Computed values

| formula | case | functional | remark | log10(r_net / s⁻¹) per site at 150 °C, competing reactions neglected | log10(r_net / s⁻¹) per site at 250 °C, competing reactions neglected | log10(r_net / s⁻¹) per site at 350 °C, competing reactions neglected | log10(r_net / s⁻¹) per site at 450 °C, competing reactions neglected |
|---|---|---|---|---|---|---|---|
| amorphous SiO2 with 4.1 OH per nm², carrying the product of O-H* + Ru(C6H6)(chd) → O-Ru(C6H6)(chd·H)* | reaction Ru(C6H6)(chd·H)* + H2 → RuH(C6H6)* + chd·H2, 1.45 nm² cell, gas at 10 Pa | transition-state theory on r2SCAN+rVV10 | not checked against measurements; a lower path may exist; one patch of a glass that a learned potential made; the precursor's own reaction is doubtful; the reference surface relaxed to a lower form; the slab has a lower form | -9.3 | -6.6 | -4.8 | -3.4 |